First-principles data

ωB97X-D3(BJ) run on pre-reaction complex of the gas-phase protolysis SnClF + HF → SnF2 + HCl, singlet finished: separation of the hydrogen and chlorine atoms between which the reaction forms a bond = 2.19 Å, Mayer bond order (MBO) of the H–Cl bond created during the reaction = 0.10
ωB97X-D3(BJ) run on pre-reaction complex of the gas-phase protolysis CuCl + CH3CH2OH → Cu(CH3CH2O) + HCl, singlet finished: separation of the hydrogen and chlorine atoms between which the reaction forms a bond = 4.55 Å, Mayer bond order (MBO) of the H–Cl bond created during the reaction = 0.00
ωB97X-D3(BJ) run on pre-reaction complex of the gas-phase protolysis Sn(OH)3Cl + H2O → Sn(OH)4 + HCl, singlet finished: separation of the hydrogen and chlorine atoms between which the reaction forms a bond = 3.82 Å, Mayer bond order (MBO) of the H–Cl bond created during the reaction = 0.00
ωB97X-D3(BJ) run on SiCl4 + CH3SH → SiCl3SCH3 + HCl TS (protolysis, gas phase), singlet path finished: incipient H–Cl bond distance = 1.71 Å, Mayer bond order between the bond-forming H and Cl atoms = 0.32